Calculated properties

Task: estimate the DFT-PBEsol result for Al5PtPd2 (I4/mmm) (on the lattice of Al5PtNi2).
Answer: elastic constant C33 285.7 GPa, elastic constant C44 103.8 GPa, isotropic Poisson ratio (VRH) 0.327, longitudinal sound velocity vl (polycrystalline) 6.363 km s⁻¹, polycrystalline shear wave velocity 3.223 km s⁻¹ and elastic-constant Debye temperature TD 454.6 K

Q: What does DFT (r2SCAN) give for CsGaCl3 (Fm-3m)?
A: The average electron effective mass is 0.36 m_e.

Task: estimate the PET-OMat-S (machine-learned potential) result for Al4SiGeS10 (P1).
Answer: ΔEf -0.77 eV/atom

Task: estimate the MACE-MPA-0 (machine-learned potential) result for Hf2TlN (R3m).
Answer: arithmetic mean of the Voigt and Reuss shear moduli 60.48 GPa, E_VRH 157.1 GPa, elastic constant C11 216.9 GPa, elastic constant C12 77.19 GPa, elastic constant C13 88.95 GPa and elastic constant C33 230.0 GPa

Task: estimate the N12 result for KInCl3 (R-3) (remark: without LO-TO splitting).
Answer: maximum zone-center phonon frequency (no LO-TO splitting) 249 cm-1

Task: estimate the r2SCAN+rVV10 result for Y2Cu4As5 (I4/mmm).
Answer: ΔEf -0.68 eV/atom

Task: estimate the DFT (r2SCAN) result for MgCd2Hg2Se5 (C2221).
Answer: average electron effective mass 0.07 m_e

Q: What does DFT-PBEsol give for Ni9ZnP2 (P4/mmm)?
A: The electronic density of states near the Fermi level (within about 0.4 eV) is 0.808 states/eV per atom, the arithmetic mean of the Voigt and Reuss shear moduli is 89.32 GPa, the E_VRH is 236.5 GPa, the elastic constant C11 is 311.3 GPa, the elastic constant C12 is 182.5 GPa and the elastic constant C13 is 179.9 GPa.